Task: estimate the r2SCAN+rVV10 result for a 2-atom Sb cluster on monolayer MoSe2 (lowest heaped or upright form).
Answer: shortest Sb-Sb distance within the cluster 2.49 Å, shortest distance to a surface Se atom 3.63 Å, net Bader charge on the cluster 0.03 e, net Hirshfeld spin moment on the cluster 0.0 μB and adhesion energy against the free cluster frozen in this shape (positive if bound) 0.29 eV

Task: estimate the r2SCAN+rVV10 result for a 5-atom Sb cluster on the bare MgO(100) surface (lowest-energy 3D or upright configuration).
Answer: shortest Sb-Sb distance within the cluster 2.84 Å, shortest distance to a surface O atom 2.99 Å, net Bader charge on the cluster -0.09 e, net Hirshfeld spin moment on the cluster 0.9 μB and adhesion energy against the free cluster frozen in this shape (positive if bound) 0.92 eV